First-principles data

crystal, symmetry, system, theory, remark, axial hyperfine parameter b of ⁹¹Zr (defined by A∥ = a + 2b) [MHz]
monoclinic zirconium dioxide, "P21/c, no. 14", "Cu_Zr, charge 0, spin 1/2, about C1 symmetry, nucleus: Zr with 7 O at 2.08 to 2.18 Å, 2.08 Å from the atom with the most spin", HSE06, hardly checked against measurements for such a metal; the isotropic part lacks core polarization, -0.47